DFT results

Calculations on the beryllium magnesium selenide BeMg₃Se₄ (space group I-42m, No. 121) with SCAN0 yield a computed E_g of 4.86 eV.
Calculations on ordered PtSe₀.₅S₀.₅ (space group Fmmm, No. 69) (uniaxially strained by -2.25% along [100], zero transverse strain) with r2SCAN (remark: doubtful: two programs disagree under PBEsol) yield a computed E_g of 0.49 eV.
Calculations on the Ag-Cu-Sn compound AgCu₂Sn (space group I-4m2, No. 119) (using the AgCu₂Al cell parameters) with HSE06 yield a computed E_g of 0.00 eV.
With rSCAN, we obtain for the Ru-Al compound RuAl₃ (space group Pmmn, No. 59) (using the AgAl₃ cell parameters) a computed E_g of 0.00 eV.
Calculations on ordered In₀.₇₅Ga₀.₂₅P₀.₅As₀.₅ (space group Cm, No. 8) with HSE06 yield a computed E_g of 1.00 eV.
With B3PW91, we obtain for the tantalum ruthenium arsenide TaRuAs (space group F-43m, No. 216) (ε_biax = +3% in the (111) plane, all other strains zero) a computed E_g of 1.25 eV.
Calculations on the rubidium silver selenide RbAg₃Se₂ (space group P-3m1, No. 164) with r²SCAN+D3(BJ) yield a computed E_g of 1.98 eV.
With HSE06, we obtain for MgTiIrAl (space group F-43m) (+2.4% biaxial strain in the (001) plane, other dimensions held) a computed E_g of 1.49 eV.
With r²SCANh, we obtain for HgZn2In2O6 (space group R3m) a computed E_g of 1.07 eV.
With LDA, we obtain for Hf4AlN2Te (space group P-6m2) a computed E_g of 0.00 eV.
With LDA+SOC, we obtain for the Sr-Ca-Au compound Sr₂CaAu (space group Amm2, No. 38) a computed E_g of 0.00 eV.
With LDA, we obtain for the calcium silicide Ca₂Si (space group Fm-3m, No. 225) a computed E_g of 0.42 eV. As measured, Ca2Si (Pnma) has a band gap of 0.9 eV (298 K, from conductivity slope or optical absorption edge, not stated which).
Calculations on anti-Ruddlesden–Popper Ca₄Bi₂O (+4.5% shear deformation between [100] and [001]) with HSE06 yield a computed E_g of 1.37 eV.
Calculations on Al₂In₂N₂PAs (space group Pmm2, No. 25) (under biaxial strain of +2% in the (100) plane) with HISS yield a computed E_g of 0.00 eV.
With HSE03, we obtain for the Mn-Fe-Co compound MnFe₂Co₃ (space group P4/mmm, No. 123) a computed E_g of 0.00 eV.
Calculations on TiVSi (space group P4/nmm) with HISS yield a computed E_g of 0.00 eV.
Calculations on Na₂YBiTe₂Se₂ (space group P2/m, No. 10) with DD-PBE0 yield a computed E_g of 2.27 eV.
With r²SCAN+rVV10, we obtain for the gallium chloride GaCl (space group C2/m, No. 12) (+3.6% shear deformation between [100] and [010]) a computed E_g of 0.74 eV.
Calculations on Cs₃La₃Te₂S₄ (space group P1, No. 1) with HSE06 yield a computed E_g of 2.95 eV.
Calculations on GaSb₃STe₅ (space group R3m, No. 160) with HSE06 yield a computed E_g of 0.00 eV.
With HSE06, we obtain for Zn3AsBr2Cl (space group Pm) a computed E_g of 2.20 eV.
With HSE06+D3(BJ), we obtain for Mo₃S₄SeTe (space group Cm, No. 8) (at a pressure of 4 GPa) a computed E_g of 1.08 eV.
Calculations on ordered Hf₀.₇₅Zr₀.₂₅N (space group Pmm2, No. 25) (using the Hf₃TiN₄ cell parameters) with r2SCAN yield a computed E_g of 0.00 eV.
With r²SCAN+D3(BJ)-ATM, we obtain for the hafnium tungsten oxide Hf₃WO₈ (space group Immm, No. 71) (using the Ir₃WO₈ cell parameters) a computed E_g of 0.00 eV.
Calculations on GeSi₅C₅Sn (space group P3m1, No. 156) (at a pressure of 5 GPa) with rMS-RPBEl yield a computed E_g of 0.00 eV.
Calculations on BaSb₂O₆ (space group P4/mmm, No. 123) with HSE06 (remark: doubtful) yield a computed E_g of 0.53 eV.
With B1WC, we obtain for ordered Si₀.₅Ge₀.₅ (space group R-3m, No. 166) (under biaxial strain of -1.5% in the (0001) plane) a computed E_g of 0.96 eV. When Si0.5Ge0.5 (alloy, amorphous) is measured, the optical gap is 1.43 eV (film, hydrogenated a-Si,Ge:H, about 50 at.% Ge, magnetron sputtered, Tauc plot).
With PBEsol, we obtain for B2Al4N5P (space group P3m1) a computed E_g of 0.00 eV.
Calculations on LiSr2AgAs2 (space group P-6m2) (on the lattice of LiSr2AgP2) with HSE06 yield a computed E_g of 1.09 eV.
With r2SCAN, we obtain for the zirconium molybdenum phosphide ZrMoP (space group P-62m, No. 189) a computed E_g of 0.00 eV.
Calculations on the indium aluminum antimonide InAl₅Sb₆ (space group P3m1, No. 156) with HSE06 yield a computed E_g of 1.20 eV.
Calculations on the barium strontium hafnium oxide BaSr₂Hf₃O₉ (space group P4/mmm, No. 123) with HSE06 yield a computed E_g of 5.26 eV.